Computed values

Sc3CoAu2 (P4/mmm, no. 123) was studied in BEEF-vdW, where its density of states within about 0.4 eV of the Fermi energy equals 0.747 states/eV per atom, its spin polarisation in the vicinity of the Fermi level equals 2.43 % and its highest spin magnetic moment among all atomic sites equals 0.859 μ_B.

Within HSE06, the (100) face of InGaTe3 (C2, no. 5) (thickness t = 6.4 Å) is found to have a calculated Eg (direct) of 1.193 eV.

Within OFR2, Ta3C2N (Ama2, no. 40) (remark: doubtful: it includes the strain energy of another functional's geometry) is found to have an E_f of -0.65 eV atom⁻¹.

Within PBEsol, Ge_Mn in manganese aluminum (MnAl) (Pm-3m, no. 221) (1 in every 16 substituted) is found to have a length of lattice vector a of 2.926 Å, a ⟨dNN⟩ (dopant site, 8-fold coordination) of 2.629 Å and a lattice volume change on a per-atom basis of 1.333 %.

Within PBEsol, neutral Vac_Ni (site 3 of 3) in Ca2Ni3P4 (P-4m2, no. 115) (36-atom cell, chemical potentials of the pure elements) is found to have an E_f of 1.50 eV.

Within PBEsol, neutral Vac_Nb (site 1 of 2) in Ta3Nb2TiC6 (P1, no. 1) (24-atom cell, chemical potentials of the pure elements) (remark: doubtful: it relaxed to a cell whose proportions differ from the given one's by over 8%) is found to have an E_f of 5.44 eV.

Within r2SCAN, the (110) face of HfFeRhAl (F-43m, no. 216) (thickness t = 4.3 Å) is found to have a net magnetization of 0.41 μ_B/atom.

Bi_Cu in stannite copper cadmium tin sulphide (1 in every 8 substituted) was studied in PBEsol, where its calculated electronic gap between occupied and empty levels equals 0.144 eV.

Neutral Vac_Fe (next to 13 Fe and 1 Rh) in Fe7Rh (R-3m, no. 166) (periodic cell with 32 atoms) was studied in r2SCAN, where its density of states within about 0.4 eV of the Fermi energy equals 0.642 states/eV per atom, its spin polarisation in the vicinity of the Fermi level equals -53.29 %, its total spin moment ms of the cell equals 78.46 μ_B and its highest spin magnetic moment among all atomic sites equals 3.044 μ_B.

The (100) face of alpha-Sr2VO4 (I4/mmm, no. 139) (thickness t = 5.7 Å) was studied in HSE06, where its net magnetization equals 0.14 μ_B/atom.

Neutral Mg_In in Mg3In (P63/mmc, no. 194) (24-atom supercell, In-rich conditions) was studied in PBEsol+SOC (remark: doubtful: it includes the strain energy of another functional's geometry), where its E_f equals 0.61 eV.

The (111) face of RuIr3 (Pm-3m, no. 221) (thickness t = 6.6 Å) was studied in r2SCAN+SOC, where its specific surface energy equals 2.53 J m-2.